A Cl atom (bonded to Al and 2 Ru of the surface; one of 2 alike) of reacted SiCl4 (split into Cl2Si (on Ru) and 2 × Cl (on Al and Ru)) on clean RuAl(110) surface (adsorption density 1.00 nm⁻²) was studied in r2SCAN+rVV10 (remark: other products may be lower), where its r(Cl_ads–Al_surf) equals 2.39 angstrom, its shortest adsorbate–surface Cl–Ru distance equals 2.47 angstrom, its maximum Cl–Ru bond distance to the substrate equals 2.51 angstrom and its height relative to the topmost heavy atom of the surface before adsorption equals 1.9 angstrom.
An O atom (neighbours Zn at 2.04 Å (which has 4 O), In at 2.08 Å (5 O), Zn at 2.09 Å (4 O), In at 2.11 Å (5 O); 2.75 Å from the defect) at an O vacancy (charge 0; the missing O was bonded to 2 In and 1 Zn; nearest metals Zn at 1.7 Å, In at 1.8 Å, In at 2.2 Å, Zn at 2.7 Å and Zn at 3.1 Å) in amorphous InGaZnO4 was studied in LAK on r2SCAN geometries (remark: such values missed their lab check; a learned potential made the glass), where its electric quadrupole coupling constant C_Q of the O-17 nucleus equals -2.16 MHz and its quadrupolar asymmetry equals 0.41.
Within vdW-DF2, SiH3(NEt2) adsorbed on bare CoSi2(111), ending in a Si-Co-Si trilayer (coverage 0.91 per nm², reacted: split into SiC4H12N (on Co and Si) and H (on Co and Si), 1 Si-H bond opened) (remark: not checked against measurements; other products may be lower) is found to have a ΔE_ads, reactive, from the gas phase (exothermic < 0) of -0.96 eV.
the surface reaction chain-C6(ads) → CCCC(ads) + C2(ads) on Ir(211) (chain-C6: a chain of bare carbon atoms) was studied in RPBE//rev-vdW-DF2, where its activation energy from the adsorbed reactant equals 0.96 eV.